polar orthorhombic (Pca21) Hf0.5Zr0.5O2 with Ge on 6.25% of the cation sites (stress-free, one quasi-random Hf15Zr15Ge2O64 cell) was studied in LDA, where its tr(ε^S)/3 (static, relative) equals 23.7, its clamped static relative permittivity along a (long axis) equals 19.7, its clamped static relative permittivity along b equals 26.0 and its static relative permittivity εr along the polar c-axis at constant strain equals 25.4.